Computed values

| compound | space group | case | method | result |
|---|---|---|---|---|
| monoclinic FeC6N6H8O2 | C2/m | nitrogen-site silicon (Si_N) (next to 2 C), 1 out of 12 | rVV10 | net spin moment of the cell 9 μB; largest spin moment on one atom 3.558 μB |
| monoclinic Ce2Ni2Al3Si5 | Cm | - | HSE06 | energy of mixing from CeNiAl4 and CeNiSi4 in the Cmcm structure -17.80 meV/atom |
| (101)-oriented tetragonal Ca4SnP surface | P4/mmm | film thickness 4.1 Å | HISS+SOC | theoretical band gap 0.00 eV |
| (110)-oriented tetragonal Ga2PSb surface | I-42d | film thickness 4.1 Å | PBEsol | electron affinity 3.78 eV |